DFT results

Within r²SCAN, ZrTc₂ (space group Fd3̄m, No. 227) is found to have a calculated energy band gap of 0.0 eV. In the lab, ZrTc2 (C14, P63/mmc) shows a band gap of 0 eV (a metal, no gap).